Computed values

Crystal	Space group	Case	Theory	Remark	Result
a-InGaO (In:Ga = 1:5)	-	O atom (bonded to 3 Ga; 3.26 Å from the defect) at interstitial H (charge -1; as H on metal; nearest metals Ga at 1.5 Å, In at 2.3 Å, Ga at 2.3 Å, Ga at 3.5 Å and Ga at 3.5 Å)	LAK on r²SCAN geometries	such values missed their lab check; a learned potential made the glass; usually not the lowest form at this charge; includes a lasting rearrangement of the glass	¹⁷O C_Q 5.46 MHz
titanium mononitride	Fm-3m	(100) cleavage through a layer of substitutional Cl on N sites, Cl at 2.79 atoms per nm² = 1 per 4 primitive cells of the plane, no net charge, cut between atomic planes spaced 2.12 Å, Ti+N on both sides, relaxed cleaved surface carrying Cl	r²SCAN	-	work function (of the face with Cl) 3.4 eV
(111) SrF2	-	reaction SrBr* + F* → Sr vacancy + SrFBr(g) at a top Sr atom (originally bonded to 7 F), A = 1.29 nm² per surface cell	HSE06-D3(BJ)//r²SCAN+rVV10	not checked against measurements	desorption energy (E_des) of the etch product 6.62 eV
ordered Hf0.5Zr0.5O2	Pc	lanthanum–tungsten complex (La_Zr–W_Hf), polar orthorhombic phase, Hf and Zr in alternate (001) planes, charge -1, spin 1, about C1 symmetry, nucleus: O with 1 W at 2.06 Å, 2 Zr at 2.14 to 2.25 Å and 1 Hf at 2.26 Å, 2.06 Å from the atom with the most spin	PBEsol on HSE06 geometries	-	¹⁷O isotropic hyperfine coupling constant 0.92 MHz; A_dip(¹⁷O) (A∥ = A_iso + 2A_dip) 2.75 MHz; ¹⁷O NQCC -2.63 MHz; Voronoi spin population of the atom 0.077 electrons
reaction Si3H8* + F* → SiH3SiH2SiH2* + HF* on Si-terminated PtSi(011) (axes b < a < c) precovered with 5.1 F per nm²	-	lateral cell area: 1.58 nm²	optB88-vdW//rev-vdW-DF2	the same calculation in rev-vdW-DF2 missed its lab check on clean surfaces' barriers; the clean surface's value is doubtful	transition-state energy relative to that on the clean surface, both referenced to the gas phase 0.99 eV
wurtzite GaN	P63mc	Mn on Ga's site next to P on N's site, charge +2, spin 1, about C3v symmetry, nucleus: Ga with 4 N at 1.91 to 2.02 Å, 2.96 Å from the atom with the most spin, mean of 3 alike	HSE06	the isotropic part lacks core polarization	smallest-magnitude principal value of the ⁶⁹Ga hyperfine tensor 27.6 MHz; ⁶⁹Ga principal hyperfine coupling constant (second largest in magnitude) 28.3 MHz; ⁶⁹Ga principal hyperfine coupling constant (largest in magnitude) 35.5 MHz
4H-carborundum	P6_3mc	iron replacing silicon, hexagonal Si site, spin moment 3 μB in charge state +1 and 4 μB in charge state 0	HISS	the spin is unsure; such values missed their lab check	relaxation energy in charge state +1, from the equilibrium geometry of charge state 0 0.31 eV; Huang–Rhys factor S for relaxation in charge state +1 from the geometry of charge state 0 4.6; 1D effective phonon energy ħΩ, charge +1, +1/0 CCD 57 meV; relaxation energy in charge state 0, from the equilibrium geometry of charge state +1 0.34 eV; Huang–Rhys factor S for relaxation in charge state 0 from the geometry of charge state +1 4.8; 1D effective phonon energy ħΩ, charge 0, +1/0 CCD 62 meV
adlayer of EtCp on Al-terminated NiAl(100)	-	lateral cell area: 1.49 nm²	rev-vdW-DF2	not checked against measurements	E_f per adsorbate at 0.7 nm⁻² (average, referenced to CH4(g) and H2(g)) 4.66 eV; E_f per adsorbate at 1.3 nm⁻² (average, referenced to CH4(g) and H2(g)) 4.68 eV; E_f per adsorbate at 2.0 nm⁻² (average, referenced to CH4(g) and H2(g)) 4.73 eV; E_f per adsorbate at 2.7 nm⁻² (average, referenced to CH4(g) and H2(g)) 4.87 eV; E_f per adsorbate at 3.3 nm⁻² (average, referenced to CH4(g) and H2(g)) 5.43 eV; E_f per adsorbate at 4.0 nm⁻² (average, referenced to CH4(g) and H2(g)) 5.80 eV